Within r2SCAN+D3(BJ), As substituting for Se (site 6 of 8) in TiVSn2Se8 (space group P1) (1 in 16) is found to have a density of states within about 0.4 eV of the Fermi energy of 0.306 states/eV per atom, a spin polarization near the Fermi level of 38.35 %, a net spin magnetization integrated over the cell of 2.486 Bohr magnetons and a largest atomic spin magnetic moment of 1.566 Bohr magnetons. P at the O position (next to 1 Zn) in orthorhombic ZnSr2O3 (space group Immm, #71) (sublattice concentration 1/15) was studied in r2SCAN+D4, where its net spin magnetization integrated over the cell equals 1 Bohr magnetons and its largest atomic spin magnetic moment equals 0.365 Bohr magnetons. The (010) facet of monoclinic Cd2OS (space group Cm, #8) (5.8 Å thick) was studied in LDA (remark: doubtful: it includes the strain energy of another functional's geometry), where its surface energy equals 0.67 J/m2. The (111) facet of cubic Tl3Sr (space group Pm-3m, #221) (8.4 Å thick) was studied in optB88-vdW, where its E_vac − E_F equals 3.53 eV. A neutral Br vacancy in monoclinic NbOBrI2 (space group C2, #5) (30-atom supercell) was studied in r2SCAN+D3(BJ), where its average outward displacement of the defect's nearest neighbors equals 0.241 Å and its greatest distance moved by any host atom equals 0.265 Å. Within HSE06, the (001) facet of orthorhombic Al2AuCa (space group Cmcm, #63) (3.5 Å thick) (remark: doubtful: it includes the strain energy of another functional's geometry) is found to have a surface energy of 1.29 J/m2. Within r2SCAN, tetragonal Ni3Pt2Co2 (space group I4/mmm, #139) is found to have a magnetic moment of 0.94 μ_B/atom. The (100) facet of tetragonal ZnPt2ScLa (space group I-4m2, #119) (6.1 Å thick) was studied in r2SCAN, where its density of states within about 0.2 eV of the Fermi energy equals 0.591 states/eV per atom. Within MACE-MPA-0 (machine-learned potential), monoclinic ordered Si0.5Ge0.5 (space group Cm, #8) is found to have an atomic volume of 21.7 Å³/atom. Within v2-sregTM, a (010) film of AgCaGe2 (roughly 8 angstroms thick, using the ordered phase's crystallographic axes) is found to have an E_vac − E_F of 4.09 eV. Within PBEsol, the (100) facet of tetragonal IrSrGe3 (space group I4mm, #107) (11.1 Å thick) is found to have a density of states within about 0.2 eV of the Fermi energy of 0.417 states/eV per atom. Within optB86b-vdW, Sb substituting for As (site 1 of 3) in Al6PAs5 (space group C222) (1 in 10) is found to have a calculated widest band gap in the vicinity of the Fermi level of 1.231 eV and a calculated electronic gap between occupied and empty levels of 1.231 eV.